Task: estimate the DFT (PBE) result for the rutile GeO2(001) surface (4.4 Å slab).
Answer: E_vac − E_VBM 6.94 eV

Task: estimate the PBE+D3 result for Ga4In2As3N3 (Cm).
Answer: DOS within ~0.4 eV of E_F 0.073 states/eV per atom

Q: What does DFT-LDA give for SiGe7 (Cm)?
A: The V/N is 21.5 Å³/atom.

Task: estimate the TPSS result for the ilmenite-type MgSiO3(0001) surface (13.7 Å slab) (remark: doubtful: it includes the strain energy of another functional's geometry).
Answer: surface energy γ 1.02 J m-2

Task: estimate the HSE06@PBE result for the SnGeSSe(11-20) surface (R3m) (8.0 Å slab).
Answer: calculated lowest direct band-gap energy E_dir 1.626 eV

Task: estimate the DFT (PBEsol) result for Cd3SeTe2 (C2) (remark: doubtful: the average over energy may be far from the value at the Fermi level itself, and can even change the other way).
Answer: DOS within ~0.4 eV of E_F 0.014 states/eV per atom

Q: What does DFT (PBEsol) give for the (010) surface of Si2GeN4 (P21/m) (7.4 Å film) (remark: doubtful: it includes the strain energy of another functional's geometry)?
A: The surface energy γ is 2.64 J m-2.

Q: What does DFT (PBE) give for the MgSrF4(010) surface (Cmc21) (22.1 Å slab)?
A: The average distance from each atom to its closest neighbor is 2.072 Å, the extent of the slab's atomic coordinates along the surface normal is 20.59 Å and the smallest interatomic separation is 1.953 Å.

Task: estimate the HSEsol result for the AlInN2(11-20) surface (R-3m) (6.2 Å slab).
Answer: electron affinity (EA) 4.66 eV

Task: estimate the HSE06@PBE result for the (001) surface of rock-salt CaSe (Fm-3m) (11.8 Å film).
Answer: calculated E_gap 3.26 eV
Experimentally, bulk CaSe (NaCl structure, Fm-3m) has a band gap of 3.85 eV (2 K, indirect, X-Gamma).

Q: What does DFT (PBE) give for the point defect Zn_Al (site 1 of 4) in Al4GaAsSb4 (P1) (1 out of 12) (remark: doubtful)?
A: The calculated largest gap near E_F is 0.772 eV.

Task: estimate the DFT-LDA result for the point defect S_Te (site 3 of 3) in a sheet of Sb4Se3Te3 (1 out of 6).
Answer: energy of substitution -0.18 eV

Task: estimate the r2SCAN meta-GGA result for the point defect La_Ba in Mn2BaAs2 (I4/mmm) (1 out of 5) (remark: doubtful).
Answer: DOS within ~0.4 eV of E_F 0.221 states/eV per atom

Q: What does DFT-LDA give for a two-dimensional structure of InSbTe3 (R3m) (3-layer stack) (remark: doubtful)?
A: The work function φ is 5.16 eV.

Q: What does DFT (PBEsol) give for SnSr6GeO2 (P4/mmm)?
A: The V/N is 25.7 Å³/atom.

Task: estimate the LAK result for a neutral Hf vacancy in HfZr3 (P-6m2) (36-atom cell).
Answer: DOS within ~0.4 eV of E_F 0.816 states/eV per atom